- alpha-Al2O3, copper interstitial defect neighboring a carbon-for-oxygen substitution, charge 0, spin 1/2, about C1 symmetry, nucleus: Al with 5 O at 1.84 to 2.12 Å, 1 C at 1.93 Å and 1 Cu at 2.21 Å, 2.21 Å from the atom with the most spin: DFT-HSE06 (remark: the isotropic part lacks core polarization) principal ²⁷Al hyperfine value (smallest in size) 15.6 MHz, principal ²⁷Al hyperfine value (middle in size) 16.4 MHz, principal ²⁷Al hyperfine value (largest in size) 26.7 MHz
- AlN, iron-for-aluminum substitution, charge 0, spin 5/2, about C3v symmetry, nucleus: Al with 4 N at 1.88 to 1.90 Å, 3.09 Å from the atom with the most spin, mean of 3 alike: DFT-HSE06 (remark: the isotropic part lacks core polarization) principal ²⁷Al hyperfine value (smallest in size) 0.75 MHz, principal ²⁷Al hyperfine value (middle in size) 1.20 MHz, principal ²⁷Al hyperfine value (largest in size) 3.04 MHz
- monoclinic HfO2, niobium-for-hafnium substitution neighboring an aluminum-for-hafnium substitution, charge +1, spin 1/2, about C1 symmetry, nucleus: Al with 6 O at 1.84 to 2.09 Å, part of the defect, 2.07 Å from the atom with the most spin: DFT-HSE06 (remark: a lower, rearranged state exists; the isotropic part lacks core polarization) principal ²⁷Al hyperfine value (smallest in size) -14.7 MHz, principal ²⁷Al hyperfine value (middle in size) -17.3 MHz, principal ²⁷Al hyperfine value (largest in size) -17.4 MHz